Calculated properties

Neutral antisite Sc on the Hf sublattice (Sc_Hf) (8-fold site) in ScHf2NbO8 (space group I-4, No. 82) (24-atom cell) was studied in BEEF-vdW, where its net magnetic moment of the simulation cell (spin only) equals 0.921 μB and its maximum local spin moment equals 0.080 μB.